Simulation summary

| formula | space group | case | functional | result |
|---|---|---|---|---|
| nickel | Fm-3m | step edge parallel to [011] between (100) terraces, obtained from the unreconstructed stepped (3 -1 1) surface with single-layer steps and 3.7 Å terraces | GGA-PBEsol | step relaxation energy per period (unrelaxed minus relaxed) 32 meV; excess broken bonds over the flat terrace per repeat unit of the step edge (bond length ≤ 2.94 Å) 1; periodicity L along the step direction 2.45 Å; h_step 1.73 Å |
| titanium(III) nitride | Fm-3m | close-packed A-type step (square microfacet) on the Ti-terminated (111) surface, (113) vicinal model, 4.3 Å terrace width, non-reconstructed one-layer step, energetically preferred edge termination in PBEsol halfway between the chemical potential limits, 3-coordinate N as its lowest-coordinated atom, nitrogen surplus of 1.3 atoms per edge repeat referenced to crystal and terraces | GGA-PBEsol | step relaxation energy per period (unrelaxed minus relaxed) 753 meV; excess broken bonds over the flat terrace per repeat unit of the step edge (bond length ≤ 2.53 Å) 0.00; periodicity L along the step direction 2.98 Å; h_step 2.43 Å |
| moly disilicide | - | step edge parallel to [1-10] between (110) terraces, C11b, vicinal (3 3 -2), L_terrace = 11.7 Å, single-height unreconstructed step, PBEsol ground-state termination at intermediate chemical potentials, minimum coordination 5 on Si, Δn(Si) = +1 per period relative to crystal and terraces | GGA-PBEsol | step relaxation energy per period (unrelaxed minus relaxed) 109 meV; excess broken bonds over the flat terrace per repeat unit of the step edge (bond length ≤ 3.13 Å) 4; periodicity L along the step direction 4.51 Å; h_step 2.26 Å |